1. Si3GeSn2 (space group Cm): revPBE volume 26.3 Å3/atom
2. GeSi3 (space group P3m1): WC volume 21.0 Å3/atom